When Al2 In3 N1 P4 (Cm, #8) is calculated with DFT (LDA), the average electron effective mass is 0.08 mₑ.
When the (100) surface plane of Ba3 Ca1 Sr2 (Cmmm, #65) (9.9 Å thin film) is calculated with DFT (PBEsol) (remark: doubtful), the density of states N(E) averaged over approximately EF ± 0.2 eV is 1.399 states/eV per atom.
We ran hybrid DFT (HSE06) on neutral antisite Al on the Cu sublattice in Al2 Cu2 Hf1 Pd2 Zr1 (P-4m2, #115) (supercell of 32 atoms) and found that its density of states N(E) averaged over approximately EF ± 0.4 eV is 0.218 states/eV per atom.
When a substitutional Zr impurity at the Nb site in A15 Nb3In (on 1 of 24 sublattice sites) is calculated with r²SCAN+SOC, the density of states N(E) averaged over approximately EF ± 0.4 eV is 1.161 states/eV per atom.
When a (101) slab of Co1 Nb2 (~10 Å thick, outermost Co replaced by Mn) is calculated with SG4, the work function Φ is 4.1 eV.
We ran AM05 on a substitutional K impurity at the Ba site in As2 Ba1 Mg1 Sn1 (Cc, #9) (on 1 of 6 sublattice sites) and found that its density of states N(E) averaged over approximately EF ± 0.4 eV is 0.135 states/eV per atom.
When a substitutional I impurity at the Te site (next to 2 Hg and 2 Mg) in Cd2 Hg1 Mg2 Te5 (Cm, #8) (on 1 of 15 sublattice sites) is calculated with rSCAN (remark: doubtful: it includes the strain energy of another functional's geometry), the substitution energy is 0.6 eV.
We ran DFT (PBEsol) on C1 N3 Zr4 (P4/mmm, #123) and found that its density of states N(E) averaged over approximately EF ± 0.4 eV is 0.294 states/eV per atom.
When Mg1 Sc1 Zn3 (P21/m, #11) is calculated with r²SCAN+D3(BJ), the density of states N(E) averaged over approximately EF ± 0.4 eV is 0.464 states/eV per atom.
We ran hybrid DFT (HSE06) on the (010) surface plane of Ag2 Cr1 F8 Ga1 (Cmmm, #65) (7.6 Å thin film) and found that its surface energy σ is 0.1 J/m2.
We ran HSE12 on Se substituting for O (next to 1 Al and 1 Si) in Ca3Al3Si2SbO14 (P321) (1 in 42) and found that its theoretical maximum bandgap in the neighbourhood of the Fermi energy is 5.014 eV and its theoretical HOMO-LUMO energy gap ΔEHL is 5.014 eV.
When a (100) slab of O1 Pd1 Sc3 (approximately 9 Å thick, indexed in the ordered unit cell, with Bi on the outermost Sc sites) is calculated with DFT (r2SCAN), the work function Φ is 4.1 eV.